Computed values

We ran DD-PBE0 on HSE06 geometries on O on As's site next to Sn on Ga's site in zinc-blende GaAs (space group F-43m) (charge +1, spin 1/2, about C3v symmetry, nucleus: As with 4 Ga at 2.45 to 2.46 Å, 6.26 Å from the atom with the most spin, mean of 3 alike) (remark: this charge is never the stable one; the isotropic part lacks core polarization) and found that its isotropic part of the ⁷⁵As hyperfine interaction is 19.9 MHz and its b(⁷⁵As) (anisotropic hf term, A∥ = a + 2b) is 8.11 MHz.